First-principles data

Crystal  Case  Theory  Remark  Maximum cross-section σ$_{max}$ of the 1st of 2 O K-edge absorption peaks [Mb]  O K-edge XAS intensity at the top of peak 2 of 2 (as a cross section) [Mb]
a-In–Ga–Zn–O with cation ratio In:Ga:Zn = 1:4:1  O atom (neighbours Ga at 1.91 Å (which has 4 O), In at 2.15 Å (6 O), In at 2.18 Å (6 O), In at 2.41 Å (6 O)), defect-free, quenched sample 4, 1 eV broadening, energy scale calibrated to ZnO's measured peak  LAK with a full core hole on r2SCAN geometries  not checked against measurements; a learned potential made the glass  1.36  0.97